## Zr4W [I4/m]
HSE results
C33: 210.2 GPa
C44: 43.58 GPa
ν (Hill average): 0.331
longitudinal sound speed in the polycrystalline material: 4.190 km/s
aggregate shear-wave velocity VS: 2.107 km/s
ΘD (elastic): 252.0 K

## RbLiHfF6 [P312], on the lattice of RbLiTiF6
GGA-PBEsol results
C33: 46.98 GPa
C44: 17.20 GPa
ν (Hill average): 0.341
longitudinal sound speed in the polycrystalline material: 3.538 km/s
aggregate shear-wave velocity VS: 1.738 km/s
ΘD (elastic): 231.4 K

## Sr2PdH4 [I4/mmm, no. 139], same cell size and shape as Ca2PdH4
GGA-PBEsol results
C33: 121.0 GPa
C44: 34.66 GPa
ν (Hill average): 0.314
longitudinal sound speed in the polycrystalline material: 4.871 km/s
aggregate shear-wave velocity VS: 2.537 km/s
ΘD (elastic): 370.0 K

## NbCr3Al2C2 [P3m1, no. 156]
GGA-PBEsol results
C33: 347.9 GPa
C44: 146.7 GPa
ν (Hill average): 0.217
longitudinal sound speed in the polycrystalline material: 8.018 km/s
aggregate shear-wave velocity VS: 4.821 km/s
ΘD (elastic): 699.1 K

## Pb3F4Br2 [P-3m1, no. 164]
HSE results
C33: 10.22 GPa
C44: 2.45 GPa

## Ag8Ni [I4/mmm, no. 139]
HSE results
C33: 115.0 GPa
C44: 53.20 GPa
ν (Hill average): 0.353
longitudinal sound speed in the polycrystalline material: 3.691 km/s
aggregate shear-wave velocity VS: 1.758 km/s
ΘD (elastic): 229.6 K

## BaMgPH [P4/nmm, no. 129]
HSE results
C33: 53.62 GPa
C44: 27.91 GPa
ν (Hill average): 0.224
longitudinal sound speed in the polycrystalline material: 4.683 km/s
aggregate shear-wave velocity VS: 2.794 km/s
ΘD (elastic): 328.7 K

## Nb7Ti [I4/mmm]
GGA-PBEsol results
C33: 241.7 GPa
C44: 14.60 GPa
ν (Hill average): 0.427
longitudinal sound speed in the polycrystalline material: 4.987 km/s
aggregate shear-wave velocity VS: 1.785 km/s
ΘD (elastic): 233.1 K

## Mg2La2Sb2N [I4/mmm, no. 139]
HSE results
C33: 138.3 GPa
C44: 29.01 GPa
ν (Hill average): 0.232
longitudinal sound speed in the polycrystalline material: 4.556 km/s
aggregate shear-wave velocity VS: 2.691 km/s
ΘD (elastic): 308.0 K

## Hf2NbGa2 [P4/mbm, no. 127], same cell size and shape as Ta2NbGa2
GGA-PBEsol results
C33: 287.9 GPa
C44: 145.3 GPa
ν (Hill average): 0.275
longitudinal sound speed in the polycrystalline material: 5.489 km/s
aggregate shear-wave velocity VS: 3.059 km/s
ΘD (elastic): 400.1 K

## Ca2Ir4LiSi3 [P-4m2]
GGA-PBEsol results
C33: 207.4 GPa
C44: 53.87 GPa
ν (Hill average): 0.326
longitudinal sound speed in the polycrystalline material: 4.886 km/s
aggregate shear-wave velocity VS: 2.480 km/s
ΘD (elastic): 326.1 K

## Nb10Ge7 [P-31m]
GGA-PBEsol results
C33: 337.8 GPa
C44: 85.16 GPa
ν (Hill average): 0.276
longitudinal sound speed in the polycrystalline material: 6.150 km/s
aggregate shear-wave velocity VS: 3.422 km/s
ΘD (elastic): 446.6 K

## Ba4Mg3Li [P4/mmm]
HSE results
C33: 25.14 GPa
C44: 12.60 GPa
ν (Hill average): 0.207

## RbBeAs [P63/mmc], on the lattice of RbBeP
HSE results
C33: 95.65 GPa
C44: 21.14 GPa
ν (Hill average): 0.242
longitudinal sound speed in the polycrystalline material: 5.022 km/s
aggregate shear-wave velocity VS: 2.931 km/s
ΘD (elastic): 343.6 K

## Sr2RhH5 [I4mm]
GGA-PBEsol results
C33: 92.30 GPa
C44: 26.18 GPa
ν (Hill average): 0.232
longitudinal sound speed in the polycrystalline material: 4.352 km/s
aggregate shear-wave velocity VS: 2.572 km/s
ΘD (elastic): 357.4 K

## Ir4Cd3Si [I4/mmm]
HSE results
C33: 262.9 GPa
C44: 41.54 GPa
ν (Hill average): 0.370
longitudinal sound speed in the polycrystalline material: 4.271 km/s
aggregate shear-wave velocity VS: 1.941 km/s
ΘD (elastic): 261.4 K

## Ni3Mo2Al [P4/mmm, no. 123]
HSE results
C33: 289.8 GPa
C44: 147.2 GPa
ν (Hill average): 0.319
longitudinal sound speed in the polycrystalline material: 6.365 km/s
aggregate shear-wave velocity VS: 3.283 km/s
ΘD (elastic): 473.3 K

## CaZrSeO6 [P312, no. 149], same cell size and shape as CaZrTeO6
BEEF-vdW results
C33: 84.41 GPa
C44: 25.47 GPa
ν (Hill average): 0.269
longitudinal sound speed in the polycrystalline material: 5.558 km/s
aggregate shear-wave velocity VS: 3.124 km/s
ΘD (elastic): 426.3 K

## Rb2SCl4 [I4/mmm, no. 139]
HSE results
C33: 20.79 GPa
C44: 5.79 GPa
ν (Hill average): 0.267
longitudinal sound speed in the polycrystalline material: 2.778 km/s
aggregate shear-wave velocity VS: 1.567 km/s
ΘD (elastic): 160.5 K

## BaSr3Pd [I4mm, no. 107]
r²SCAN results
C33: 20.35 GPa
C44: 9.03 GPa
ν (Hill average): 0.229
longitudinal sound speed in the polycrystalline material: 2.799 km/s
aggregate shear-wave velocity VS: 1.659 km/s
ΘD (elastic): 150.6 K

## Y4AlS3 [I4/mmm], on the lattice of Y4InS3
r²SCAN results
C33: 172.3 GPa
C44: 35.99 GPa
ν (Hill average): 0.219
longitudinal sound speed in the polycrystalline material: 5.610 km/s
aggregate shear-wave velocity VS: 3.366 km/s
ΘD (elastic): 387.1 K

## Co2Pb5 [R-3m]
GGA-PBEsol results
C33: 108.3 GPa
C44: 39.80 GPa
ν (Hill average): 0.343
longitudinal sound speed in the polycrystalline material: 2.970 km/s
aggregate shear-wave velocity VS: 1.451 km/s
ΘD (elastic): 169.8 K

## ReSTe [P63mc]
rev-vdW-DF2 results
C33: 54.87 GPa
C44: 15.84 GPa
ν (Hill average): 0.268

## InTlF6 [R-3, no. 148]
r²SCAN results
C33: 68.22 GPa
C44: 34.62 GPa
ν (Hill average): 0.229
longitudinal sound speed in the polycrystalline material: 2.885 km/s
aggregate shear-wave velocity VS: 1.711 km/s
ΘD (elastic): 228.8 K